| compound | symmetry | functional | remark | formation energy from the elements [eV per atom] |
|---|---|---|---|---|
| cubic TiWCo4 intermetallic | F-43m, no. 216 | MACE-MPA-0 (machine-learned potential) | - | -0.12 |
| rhombohedral cobalt nickel silicide (CoNiSi4) | R-3m, no. 166 | LDA | doubtful: it includes the strain energy of another functional's geometry | -0.54 |
| hexagonal Al1 B3 N4 | P-6m2, no. 187 | LDA | doubtful: it includes the strain energy of another functional's geometry | -0.77 |
| hexagonal zinc silicon nitride (ZnSiN2) | P-6m2, no. 187 | LDA | doubtful: it includes the strain energy of another functional's geometry | 0.10 |
| TaCoTi | P3m1 | PBE | - | 0.05 |
| tetragonal Hg5 S4 Te1 | I-4m2, no. 119 | PBEsol | - | -0.15 |
| HfZr3S8 | Amm2 | SevenNet-l3i5 (machine-learned potential) | - | -1.33 |
| trigonal cobalt silver aluminum phosphide (Co2Ag2AlP) | P3m1, no. 156 | SevenNet-l3i5 (machine-learned potential) | - | -0.14 |